Computed values

IrLi8O6 (P63cm) by DFT (PBE) (remark: doubtful: the k-mesh, or the interpolation on it, may be too coarse) => average DOS within approximately ±0.4 eV of the Fermi level 0.071 states/eV per atom
Ni7PtGe2Si6 (Pm) by DFT (PBEsol) => average DOS within approximately ±0.4 eV of the Fermi level 0.287 states/eV per atom
HfZr2TiSe8 (R3m), at 6 GPa by revTPSS => average DOS within approximately ±0.4 eV of the Fermi level 0.394 states/eV per atom
TaSbS5 (P2/m) by DFT (PBEsol) => average DOS within approximately ±0.4 eV of the Fermi level 0.300 states/eV per atom
Pt7IrSi8 (Pm) by LAK => average DOS within approximately ±0.4 eV of the Fermi level 0.222 states/eV per atom
SnZrSe4 (Imma), +1% biaxial strain in the (100) plane by DFT (PBE) => average DOS within approximately ±0.4 eV of the Fermi level 0.291 states/eV per atom, ΔE vs. the undeformed cell 0.946 meV per atom, mean in-plane stress (negative in compression) 0.549 GPa
TaHfC2 (P2/m), P4/mmm order by DFT (PBE) => average DOS within approximately ±0.4 eV of the Fermi level 0.264 states/eV per atom, E − E(Pm ordering) 15.24 meV per atom
TiZr4HfN6 (Pm) by DFT (r2SCAN) => average DOS within approximately ±0.4 eV of the Fermi level 0.335 states/eV per atom
Al4Zr2C5 (R-3m), -1.5% biaxial strain in the (0001) plane by DFT (PBEsol) => average DOS within approximately ±0.4 eV of the Fermi level 0.175 states/eV per atom, ΔE vs. the undeformed cell 8.202 meV per atom, mean in-plane stress (negative in compression) -7.483 GPa
TaNbN2 (P3m1), -1% uniaxial strain along [11-20] by AM05 => average DOS within approximately ±0.4 eV of the Fermi level 0.188 states/eV per atom
ZnNi2La (P63/mmc) by WC (remark: doubtful: the average over energy may be far from the value at the Fermi level itself, and can even change the other way) => average DOS within approximately ±0.4 eV of the Fermi level 0.624 states/eV per atom
Ti7HfSi8 (Fmmm), +1% biaxial strain in the (100) plane by DFT (r2SCAN) => average DOS within approximately ±0.4 eV of the Fermi level 0.545 states/eV per atom, ΔE vs. the undeformed cell 1.622 meV per atom, mean in-plane stress (negative in compression) 1.937 GPa